First-principles data

DFT (PBE) gives ZnSiN2 (#156) an electron effective mass of 0.23 mₑ.